First-principles data

| formula | space group | case | theory | remark | result |
|---|---|---|---|---|---|
| MnNi<sub>3</sub>(100) surface | I4/mmm | 7.0 Å slab | r2SCAN meta-GGA | - | density of states within about 0.2 eV of the Fermi level 0.781 states/eV per atom; spin polarisation near the Fermi level -59.31 %; largest spin moment on one atom 4.118 μB |
| Ta2NbAsP2 | - | (010) film, about 15 Å thick ({10-10} on the underlying hexagonal axes), with W for the outermost Ta | HSE06 hybrid DFT | - | density of states within about 0.2 eV of the Fermi level 0.359 states/eV per atom |
| FeCo<sub>2</sub>(001) surface | C2/m | 7.9 Å slab | HISS | - | density of states within about 0.2 eV of the Fermi level 0.164 states/eV per atom; spin polarisation near the Fermi level 21.70 %; largest spin moment on one atom 3.275 μB |
| Sr<sub>2</sub>AuIn<sub>3</sub> | Cm | - | PBEsol+D3(BJ) | - | density of states within about 0.2 eV of the Fermi level 0.489 states/eV per atom |
| YCoGe<sub>2</sub>(001) surface | Cmcm | 4.1 Å slab | SOGGA | - | density of states within about 0.2 eV of the Fermi level 0.793 states/eV per atom |
| TaMo(100) surface | C2/m | 11.9 Å slab | HSE06 hybrid DFT | doubtful | density of states within about 0.2 eV of the Fermi level 0.498 states/eV per atom |
| CaCuIn<sub>2</sub> | Cmcm | - | DFT-LDA | - | density of states within about 0.2 eV of the Fermi level 0.322 states/eV per atom |
| NbAsSe<sub>5</sub> | P2<sub>1</sub>/m | two-dimensional crystal, number of layers: 1 | rev-vdW-DF2 | - | density of states within about 0.2 eV of the Fermi level 0.388 states/eV per atom |
| Pt<sub>3</sub>Ga | - | film, in (101) orientation,, ~9 Å thick, outermost Pt replaced by Co | HSE06 hybrid DFT | - | density of states within about 0.2 eV of the Fermi level 0.263 states/eV per atom; spin polarisation near the Fermi level -20.82 %; largest spin moment on one atom 2.399 μB |
| BaSr4Ca | P4/mmm | (110) surface, 6.7 Å film | r2SCAN meta-GGA | doubtful: the cells may differ in a second way, such as a distortion that only some of them made, so their differences needn't come from the stated change | density of states within about 0.2 eV of the Fermi level 1.403 states/eV per atom |
| VMo<sub>2</sub> | Cmcm | - | GGA-PBEsol | - | density of states within about 0.2 eV of the Fermi level 0.537 states/eV per atom |
| hexagonal Laves phase ZrV<sub>2</sub>(10-10) surface | - | 13.4 Å slab | r2SCAN meta-GGA | - | density of states within about 0.2 eV of the Fermi level 1.519 states/eV per atom |
| Ba3LaO4 | C2/m | - | vdW-DF-cx | - | density of states within about 0.2 eV of the Fermi level 0.218 states/eV per atom |
| MgHf<sub>2</sub>C(11-20) surface | R3m | 8.1 Å slab | BEEF-vdW | - | density of states within about 0.2 eV of the Fermi level 0.736 states/eV per atom |
| PdAu<sub>8</sub> | I4/mmm | - | WC | - | density of states within about 0.2 eV of the Fermi level 0.283 states/eV per atom |
| ScFeGe(001) surface | I4/mmm | 12.5 Å slab | GGA-PBEsol | doubtful | density of states within about 0.2 eV of the Fermi level 0.414 states/eV per atom; spin polarisation near the Fermi level -12.12 %; largest spin moment on one atom 0.270 μB |
| CrP2 | - | (100) film, about 7 Å thick, with Mo for the outermost Cr | WC | - | density of states within about 0.2 eV of the Fermi level 0.526 states/eV per atom |
| YScAs(100) surface | P4/nmm | 10.2 Å slab | DFT-LDA | - | density of states within about 0.2 eV of the Fermi level 1.103 states/eV per atom |
| CaMg<sub>4</sub>Ag<sub>2</sub>(001) surface | P4<sub>2</sub>/mnm | 6.8 Å slab | r2SCAN meta-GGA | doubtful | density of states within about 0.2 eV of the Fermi level 0.506 states/eV per atom |
| Ca<sub>6</sub>PdAu<sub>5</sub>(010) surface | Cmmm | 7.5 Å slab | r2SCAN meta-GGA | doubtful | density of states within about 0.2 eV of the Fermi level 0.546 states/eV per atom |
| CePdSb | P6<sub>3</sub>/mmc | - | GGA-PBEsol | - | density of states within about 0.2 eV of the Fermi level 2.888 states/eV per atom; spin polarisation near the Fermi level 91.16 %; shear modulus (Hill average) 32.76 GPa; Young's modulus (Hill average) 87.11 GPa; elastic constant C11 163.9 GPa; elastic constant C12 104.8 GPa |
| CaRuP | - | film, in (100) orientation,, ca. 12 Å thick, in the ordered crystal's own setting, outermost Ca sites occupied by Mg | r2SCAN meta-GGA | - | density of states within about 0.2 eV of the Fermi level 0.629 states/eV per atom |
| HfRuSi(100) surface | Pnma | 9.5 Å slab | HSE06 hybrid DFT | - | density of states within about 0.2 eV of the Fermi level 0.475 states/eV per atom |
| Rh2Al3 | P-3m1 | (10-10) surface, 10.8 Å film | r2SCAN meta-GGA | doubtful | density of states within about 0.2 eV of the Fermi level 0.448 states/eV per atom |